DFT results

When SrCa2MoN4 (Pbca) is calculated with DFT (r2SCAN), the electron effective mass m* is 1.70 mₑ.
When PdCrPaO6 (P-31c) is calculated with DFT (r2SCAN), the electron effective mass m* is 2.10 mₑ.
When LiAgIn₂S₄ (I-42m, tetragonal) is calculated with DFT (r2SCAN), the electron effective mass m* is 0.24 mₑ.
When C₄H₁₀N₄Si (P2₁, monoclinic) is calculated with r²SCAN+rVV10, the electron effective mass m* is 14.00 mₑ.
We ran r²SCAN+rVV10 on C13H13Cl2CuN3OS (P-1) and found that its electron effective mass m* is 50.00 mₑ.
When Rb₂Ag₂ThSe₄ (C2/m, monoclinic) is calculated with r²SCAN+rVV10, the electron effective mass m* is 0.74 mₑ.
We ran DFT (r2SCAN) on Pb₂PaVO₆ (P2₁/c, monoclinic) and found that its electron effective mass m* is 3.60 mₑ.
We ran r²SCAN+U on BaVMoO₆ (C2, monoclinic) and found that its electron effective mass m* is 6.00 mₑ.